Simulation summary

compound, system, theory, remark, result
pristine Mo(110), "reaction CoCp(CO)2 → Co(C5H5)(CO)* + CO* (CoCp(CO)2 = dicarbonyl(cyclopentadienyl)cobalt), 1.12 nm² cell", rev-vdW-DF2//r2SCAN+rVV10, r2SCAN+rVV10 missed its lab check on barriers, transition-state energy (relative to the separated reactants) -3.87 eV
a-HfO2 with a surface OH coverage of 6.7 per nm², "reaction O-H* + ZnEt2 → O-ZnEt* + C2H6 (ZnEt2 = diethylzinc) at a full inhibitor layer of (dimethylamino)trimethylsilane (bound by SiMe3(NMe2) + H* → SiC3H9* + C2H7N; 2.5 per nm²), less one molecule per cell,, 1.19 nm² cell", r2SCAN+rVV10, not checked against measurements; one patch of a glass that a learned potential made, "transition-state energy (relative to the separated reactants) -0.71 eV; activation barrier (from the adsorbed state) 0.27 eV; shift of the transition-state energy by the inhibitor (inhibited less uninhibited surface, each at its best site) -0.26 eV; reaction energy (from the separated reactants to the adsorbed products) -2.22 eV; reaction energy (from the separated reactants to the separated products) -1.81 eV"
bare Ru(0001), "reaction CoCp2 → Co(C5H5)* + C5H5* (CoCp2 = bis(cyclopentadienyl)cobalt) at a full inhibitor layer of butanethiol (bound by BuSH → C4H9S* + ½ H2; 5.7 per nm²), 1.57 nm² cell", rev-vdW-DF2//r2SCAN+rVV10, "not checked against measurements; from a constrained structure, not a true saddle; the inhibitors move aside, over an unknown barrier", "transition-state energy (relative to the separated reactants) 4.68 eV; activation barrier (from the adsorbed state) 5.22 eV; shift of the transition-state energy by the inhibitor (inhibited less uninhibited surface, each at its best site) 5.70 eV"
"amorphous MoO3 with 4.1 OH per nm² (a model of molybdenum's native oxide), carrying the product of Mo(cht)(CO)3 → Mo(cht)(CO)2* + CO", "reaction Mo(cht)(CO)2* + H2 → Mo(cht)(CO)(H2)* + CO, 1.46 nm² cell", HSE06-D3(BJ)//r2SCAN+rVV10, "not checked against measurements; from a constrained structure, not a true saddle; one patch of a glass that a learned potential made; the precursor's own reaction is doubtful", transition-state energy (relative to the separated reactants) 0.45 eV
bare Cu(111), "reaction Ru(chd)(CO)3 → Ru(chd)(CO)2* + CO* (Ru(chd)(CO)3 = tricarbonyl(1,3-cyclohexadiene)ruthenium) at a full inhibitor layer of aniline (bound by aniline → C6H6N* + ½ H2; 5.4 per nm²), less one molecule per cell,, 1.48 nm² cell", optB88-vdW//r2SCAN+rVV10, "not checked against measurements; from a constrained structure, not a true saddle", "transition-state energy (relative to the separated reactants) 2.23 eV; activation barrier (from the adsorbed state) 2.89 eV; shift of the transition-state energy by the inhibitor (inhibited less uninhibited surface, each at its best site) 2.72 eV"
clean TiN(100), "reaction [C5H4N]* + Mo(cht)(CO)3 → [C5H4N]Mo(cht)(CO)2* + CO (Mo(cht)(CO)3 = tricarbonyl(cycloheptatriene)molybdenum) at a full inhibitor layer of pyridine (bound by pyridine → C5H4N* + ½ H2; 4.5 per nm²), less one molecule per cell,, 1.78 nm² cell", rev-vdW-DF2//r2SCAN+rVV10, not checked against measurements; a spectator ligand has slipped on or left its metal, transition-state energy (relative to the separated reactants) 2.49 eV; reaction energy (from the separated reactants to the separated products) 2.15 eV
pristine W(110), "reaction MoCl5 → MoCl5* (between the inhibitors) at a full inhibitor layer of CF3C2H4SH (bound by CF3C2H4SH → C3H4SF3* + ½ H2; 6.1 per nm²), less one molecule per cell,, 1.48 nm² cell", r2SCAN+rVV10, "not checked against measurements; the inhibitors move aside, over an unknown barrier; the reference layer relaxed to a lower form; the top may be a constrained point on the way into the layer", transition-state energy (relative to the separated reactants) 0.61 eV; activation barrier (from the adsorbed state) 1.18 eV
hydroxylated wurtzite ZnO(0001) (5.6 bridging OH/nm²), "reaction O-H* + HfCl4 → O-HfCl3* + HCl at a full inhibitor layer of (dimethylamino)trimethylsilane (bound by SiMe3(NMe2) + H* → SiC3H9* + C2H7N; 2.8 per nm²), 1.44 nm² cell", r2SCAN+rVV10, "not checked against measurements; a surface atom is drawn up, over an unknown barrier; from a constrained structure, not a true saddle; other bonds change too; the polar slab has an unscreened field; the top may be a constrained point on the way into the layer", "transition-state energy (relative to the separated reactants) 0.17 eV; shift of the transition-state energy by the inhibitor (inhibited less uninhibited surface, each at its best site) 3.04 eV"
a-Al2O3 with a surface OH coverage of 7.2 per nm², "reaction O-[C4H12NSi]* + WCl5 → O-WCl4* + [C4H12NSi]Cl at a full inhibitor layer of bis(dimethylamino)dimethylsilane (bound by SiMe2(NMe2)2 + H* → SiC4H12N* + C2H7N; 1.8 per nm²), 1.11 nm² cell", HSE06-D3(BJ)//r2SCAN+rVV10, "not checked against measurements; from a constrained structure, not a true saddle; one patch of a glass that a learned potential made; the slab has a lower form; the true top may be higher", transition-state energy (relative to the separated reactants) -0.73 eV
amorphous SiO2 with 4.1 OH per nm², "reaction [C6H5O]* + MoCl5 → Cl* + [C6H5O]MoCl4 at a full inhibitor layer of phenol (bound by phenol + OH* → C6H5O* + H2O; 4.1 per nm²), 1.45 nm² cell", r2SCAN+rVV10, not checked against measurements; one patch of a glass that a learned potential made; the slab has a lower form, transition-state energy (relative to the separated reactants) 1.97 eV; activation barrier (from the adsorbed state) 2.67 eV; reaction energy (from the separated reactants to the adsorbed products) 0.19 eV; reaction energy (from the separated reactants to the separated products) 0.63 eV
pristine Rh(111), "reaction RuO4 → RuO3* + O*, 0.99 nm² cell", r2SCAN+rVV10, this method missed its lab check on barriers; a higher saddle may lie on the way; a lower path may exist; r2SCAN+rVV10's magnetism here may be an artefact, transition-state energy (relative to the separated reactants) -3.45 eV
pristine Co(0001), "reaction CoCp2 → C10H9Co* + H* (by C-H scission; CoCp2 = bis(cyclopentadienyl)cobalt) at a full inhibitor layer of acetic acid (bound by AcOH → C2H3O2* + ½ H2; 6.8 per nm²), 1.47 nm² cell", optB88-vdW//r2SCAN+rVV10, "not checked against measurements; an unconfirmed saddle; its electronic state is in doubt; the inhibitors move aside, over an unknown barrier", "transition-state energy (relative to the separated reactants) 2.21 eV; activation barrier (from the adsorbed state) 2.63 eV; shift of the transition-state energy by the inhibitor (inhibited less uninhibited surface, each at its best site) 3.23 eV"
bare Pt(111), "reaction Hf(NMe2)4 → C8H23HfN4* + H* (by C-H scission; Hf(NMe2)4 = tetrakis(dimethylamido)hafnium) at a full inhibitor layer of butylphosphonic acid (bound by BuPO3H2 → PC4H10O3* + ½ H2; 4.8 per nm²), less one molecule per cell,, 1.67 nm² cell", rev-vdW-DF2//r2SCAN+rVV10, not checked against measurements; the reference layer relaxed to a lower form, "transition-state energy (relative to the separated reactants) 1.20 eV; activation barrier (from the adsorbed state) 2.39 eV; shift of the transition-state energy by the inhibitor (inhibited less uninhibited surface, each at its best site) 3.96 eV"
"OH-terminated wz-CoO(0001), 5.7 bridge-bonded OH per nm², a model for cobalt's native oxide", "reaction Mo(cht)(CO)3 → C10H7MoO3* + H* (by C-H scission, and then H2O leaves to the gas, taking the surface's OH with it; Mo(cht)(CO)3 = tricarbonyl(cycloheptatriene)molybdenum), 1.40 nm² cell", HSE06-D3(BJ)//r2SCAN+rVV10, r2SCAN+rVV10 missed its lab check on barriers; a lower path may exist, transition-state energy (relative to the separated reactants) 0.30 eV
"SiC (4H polytype, (0001) surface, one H bound to each top Si)", "reaction Si-H* + MoF6 → Si-F* + MoHF5, 0.98 nm² cell", rev-vdW-DF2//r2SCAN+rVV10, r2SCAN+rVV10 missed its lab check on barriers; on the hexagonally stacked one of this polytype's two terraces, transition-state energy (relative to the separated reactants) 1.17 eV
a-Si3N4 with 4.3 NH2/nm² and 4.3 NH/nm², "reaction [C2H5S2]* + Ru(tmm)(CO)3 → [C2H5S2]Ru(tmm)(CO)2* + CO (Ru(tmm)(CO)3 = tricarbonyl(trimethylenemethane)ruthenium) at a full inhibitor layer of 1,2-ethanedithiol (bound by ethanedithiol + NH2* → C2H5S2* + NH3; 3.4 per nm²), 1.16 nm² cell", ωB97M-V//r2SCAN+rVV10, not checked against measurements; an unconfirmed saddle; its edge-sharing tetrahedra may be unusually reactive; one patch of a glass that a learned potential made; the reference layer relaxed to a lower form; the slab has a lower form, transition-state energy (relative to the separated reactants) 0.99 eV
(2×1)-reconstructed Si0.5Ge0.5(100) with each dimer atom capped by one H, "reaction MoF6 → MoF5* + F* (opening one of the surface's Si-Ge bonds), 1.22 nm² cell", HSE06-D3(BJ)//r2SCAN+rVV10, "r2SCAN+rVV10 missed its lab check on barriers; a spin crossing wasn't calculated; from a constrained structure, not a true saddle; its electronic state is in doubt; one random arrangement of the alloy; the path was followed in a higher electronic state", transition-state energy (relative to the separated reactants) -0.15 eV
"Cu2O(100) with 5.6 bridging OH per nm² (a model of copper's native oxide), carrying the product of Ru(cymene)(chd) → C16H21Ru* + H* (by C-H scission, and then H2O leaves to the gas, taking the surface's OH with it)", "reaction Ru(cymene)(C6H7)* + H2 → Ru(C6H7)(H2)* + cymene (with the co-reactant's H-H bond parted), 1.43 nm² cell", rev-vdW-DF2//r2SCAN+rVV10, "not checked against measurements; a lower path may exist; from a constrained structure, not a true saddle; the precursor's own reaction is doubtful", transition-state energy (relative to the separated reactants) 1.44 eV
"amorphous TiO2 with 4.1 OH per nm², carrying the product of Mo(C6H6)2 → Mo(C6H6)* + C6H6", "reaction Mo(C6H6)* + H2 → MoH(C6H6·H)*, 1.46 nm² cell", rev-vdW-DF2//r2SCAN+rVV10, not checked against measurements; a lower path may exist; one patch of a glass that a learned potential made; the precursor's own reaction is doubtful; the reference surface relaxed to a lower form, transition-state energy (relative to the separated reactants) 0.27 eV
"bare cubic TaN(100), distorted", "reaction MoOCl4 → MoOCl3* + Cl*, 1.54 nm² cell", optB88-vdW//r2SCAN+rVV10, r2SCAN+rVV10 missed its lab check on barriers; a structure isn't fully relaxed; its electronic state is in doubt; other bonds change too; the ideal slab's distortion is peculiar to this cell, transition-state energy (relative to the separated reactants) -6.54 eV; largest barrier from a minimum on the path itself 0.44 eV
"unpassivated (010)-oriented NiSi (Pnma axes, with b the smallest lattice constant)", "reaction Hf(NMe2)4 → C8H23HfN4* + H* (by C-H scission; Hf(NMe2)4 = tetrakis(dimethylamido)hafnium) at a full inhibitor layer of aniline (bound by aniline → C6H6N* + H*; 2.7 per nm²), 1.13 nm² cell", r2SCAN+rVV10, not checked against measurements; the slab has a lower form, "transition-state energy (relative to the separated reactants) 0.48 eV; activation barrier (from the adsorbed state) 1.54 eV; shift of the transition-state energy by the inhibitor (inhibited less uninhibited surface, each at its best site) 2.91 eV; reaction energy (from the separated reactants to the adsorbed products) -1.00 eV"